Calculated properties

compound; symmetry; method; calculated E_gap [eV]
ordered Sc3AsSe0.5S1.5; C2/m; DFT-HSE06; 0.0
F2OTe; Pnna; DFT-HSE06; 4.4
AlMo2Ru; Immm; DFT-r2SCAN; 0.0
Te7Y4; P-42m; DFT-HSE06; 0.0
Ca4IrPt; C2/c; DFT-r2SCAN; 0.0
AgInMg2Se4; I-42m; DFT-HSE06; 2.2
Cu4Mg3Sc2; P-3m1; DFT-r2SCAN; 0.0
Cl5CsPb; Immm; DFT-HSE06; 2.2
SnTa2Te4; P21/c; DFT-HSE06; 0.1
α-YSF; P4/nmm; DFT-HSE06; 2.3
AgI4LiMn; I-4; DFT-HSE06; 3.8
Ga2HgSe2; R-3m; DFT-HSE06; 1.8
Ca6Cr2N6H; R-3; DFT-HSE06; 1.1
Ac2NaO6W; R-3; DFT-HSE06; 1.6
CaN4Sc2Si; Cmcm; DFT-HSE06; 2.2
AlO6PuSr; P-31c; DFT-HSE06; 2.9
AgBa4In3; P4/mmm; DFT-r2SCAN; 0.0
K2Np3RbS8; Cm; DFT-HSE06; 1.4
LiNbO3-type NiO3Ti; -; DFT-HSE06; 4.0
Li3NpS4; P2/c; DFT-HSE06; 1.0
C3H13Cl2N3OPt; P-1; DFT-HSE06; 3.4
BrHOSr; C2/m; DFT-HSE06; 5.8
F7K3Sn; Cm; DFT-HSE06; 6.6
Ba3Ir2O9Zn; P63/mmc; DFT-HSE06; 1.0